First-principles data

| Compound | Symmetry | Method | Plasma frequency [eV] | Rms Fermi velocity [×10⁵ m/s] | Resistivity times mean free path [×10⁻¹⁶ Ω m²] | Lowest plasma frequency [eV] | Highest plasma frequency [eV] | Resistivity times mean free path along best axis [×10⁻¹⁶ Ω m²] |
|---|---|---|---|---|---|---|---|---|
| tantalum niobium selenide (TaNbSe4) | P-6m2, #187 | r2SCAN+rVV10 | 1.78 | 3.03 | 50.7 | 1.26 | 1.99 | 39.5 |
| intermetallic Mg2Zr3Rh3 | P63/mcm, #193 | DFT (r2SCAN) | 3.46 | 3.26 | 14.8 | 2.95 | 4.31 | 10.0 |
| Mg5Ga3 | Cmmm | DFT (r2SCAN) | 6.87 | 10.3 | 11.4 | 6.68 | 7.16 | 10.6 |
| Ni2Sc3B2N3 | I4/mmm | DFT (r2SCAN) | 3.89 | 4.42 | 15.1 | 2.86 | 4.31 | 11.9 |
| calcium rhodium iridium phosphide (CaRhIrP2) | C2/m, #12 | DFT (r2SCAN) | 3.52 | 4.63 | 19.5 | 2.18 | 4.25 | 13.1 |
| Y2ScRhGa3Sn2 | Amm2, #38 | DFT (r2SCAN) | 2.96 | 4.37 | 26.3 | 2.85 | 3.09 | 22.2 |
| potassium cerium hafnium selenide (K4Ce3HfSe8) | R-3m, #166 | r2SCAN+rVV10 | 1.05 | 1.65 | 77.8 | 0.88 | 1.13 | 67.2 |
| nickel vanadium selenide (NiV2Se6) | C2/m, #12 | r2SCAN+rVV10 | 1.95 | 3.30 | 46.0 | 0.58 | 3.05 | 20.5 |
| intermetallic Ta6NbPd | Cmmm, #65 | DFT (r2SCAN) | 4.55 | 4.06 | 10.9 | 3.71 | 5.33 | 8.70 |
| neptunium silicide (NpSi2) | I41/amd, #141 | DFT (r2SCAN) | 2.86 | 2.92 | 19.5 | 2.74 | 3.10 | 18.4 |
| intermetallic Y2RhAuGa4 | Amm2, #38 | DFT (r2SCAN) | 3.93 | 5.44 | 18.2 | 3.25 | 4.67 | 13.0 |
| intermetallic Rh2InSn | I4/mmm, #139 | DFT (r2SCAN) | 5.57 | 6.81 | 12.1 | 4.61 | 7.11 | 8.06 |
| yttrium manganese nickel arsenide (Y2MnNi3As4) | P-4m2, #115 | DFT (r2SCAN) | 2.69 | 3.53 | 28.0 | 1.67 | 3.07 | 22.8 |
| Y3AgIn | Cmcm | DFT (r2SCAN) | 2.13 | 2.81 | 34.1 | 0.85 | 2.56 | 23.9 |
| intermetallic RhPdPt | P3m1, #156 | DFT (r2SCAN) | 7.15 | 4.59 | 5.12 | 6.52 | 7.44 | 4.60 |
| barium gold germanide (BaAu7Ge2) | Cmmm, #65 | DFT (r2SCAN) | 3.97 | 7.30 | 24.3 | 3.69 | 4.31 | 21.3 |